crystal & symmetry & method & absorption cross section per unit volume of a small sphere in water from 400 to 700 nm [μm²/μm³] & absorption cross section per unit volume of a small sphere in water from 700 to 1350 nm [μm²/μm³] \\
\hline
MgCu2Au2 & C2/m & r2SCAN & 27 & 1.8 \\